Calculated properties

Formula, Symmetry, Case, Method, Remark, Compression modulus [GPa], experiment
LiMgBN2, I-4m2, -, DFT (LDA), -, 82, -
rhombohedral AlScYLaO6, No. 146, -, MACE-MPA-0+D3(BJ) (machine-learned potential), -, 168, -
AlTi2NbN4, R3m, -, SevenNet-0 (machine-learned potential), -, 278, -
cubic Ni3ZnS4, No. 215, -, PET-OMat-S (machine-learned potential), -, 41, -
monoclinic In3AuAg4, No. 10, -, PET-OMat-S (machine-learned potential), -, 67, -
cubic Pd3Ir, No. 221, -, DFT-PBEsol, -, 250, -
Nb2CoNi2Si4, P3m1, -, PET-OMat-S (machine-learned potential), -, 155, -
tetragonal Al5NiCu4, No. 123, -, DFT (r2SCAN), -, 144, -
tetragonal Co8MoV, No. 83, -, SevenNet-0 (machine-learned potential), -, 229, -
bornhardtite (Co3Se4), -, -, DFT (r2SCAN), -, 115, -
tetragonal AlAuGeSe4, No. 82, -, DFT-PBEsol, -, 40, -
cubic HgKH3, No. 221, -, HSE12s, -, 44, -
cubic Mg6NAsBi2, No. 225, -, MACE-MPA-0 (machine-learned potential), -, 54, -
B2 CoAl, Pm-3m, -, DFT (r2SCAN), doubtful, 199, bulk modulus = 162 GPa (CsCl type)
La2Rh3Cd, R-3m, on the lattice of La2Rh3Zn, DFT-PBEsol, -, 161, -
Zn2GaMg, Pmma, -, DFT-PBEsol, -, 64, -